Calculated properties

HgCd3Se2Te2 (R3m), -3% biaxial strain in the (10-10) plane, other dimensions held by r2SCAN meta-GGA -> calculated bandgap energy 0.24 eV
ZrAu2Al intermetallic (Fm-3m) by DFT (PBEsol) -> calculated bandgap energy 0.00 eV
Ca2Pt6Si (C2/m) by HISS -> calculated bandgap energy 0.00 eV
C14H14Cl2N2OZn (P-1), at 3 GPa by r²SCANh -> calculated bandgap energy 2.43 eV
Zn2SeTe (Cm), on the lattice of Mn2SeTe by PBE0 -> calculated bandgap energy 1.86 eV; vs expt.: unstrained ZnSe0.5Te0.5 (alloy, F-43m): band gap 2.3 eV
Ba2IrAuCd4 intermetallic (Amm2) by r2SCAN meta-GGA -> calculated bandgap energy 0.00 eV
PtSn2Ta2S10 (platinum tin tantalum sulfide) (P-3m1), on the lattice of PtSn2V2S10 by rev-vdW-DF2 -> calculated bandgap energy 0.00 eV
CuHg2GaS4 (copper mercury gallium sulfide) (C2) by r²SCAN0 -> calculated bandgap energy 1.86 eV
FePtB2 (Amm2), on the lattice of FeCoB2 by AM05 -> calculated bandgap energy 0.00 eV
Ag2TiS2Te (Cmc21) by TPSSh -> calculated bandgap energy 1.34 eV
CsAlSe2O8 (P-3m1), at 8 GPa by RS-DDH -> calculated bandgap energy 7.12 eV
C2N4O4S3 (C2/c), at 4.5 GPa by rVV10 -> calculated bandgap energy 1.30 eV
Hf2Ru2SiGe3 (Amm2) by HSE12s+SOC -> calculated bandgap energy 0.00 eV
Ni5AlSe2 (nickel aluminum selenide) (I4/mmm), +1.5% biaxial strain in the (001) plane by TASK -> calculated bandgap energy 0.00 eV
FeRhPdMn intermetallic (I-4m2), at 9 GPa by r²SCAN-L -> calculated bandgap energy 0.00 eV
TiMnO3 (R3c) by HSE06 hybrid DFT (remark: not the ground state) -> calculated bandgap energy 2.77 eV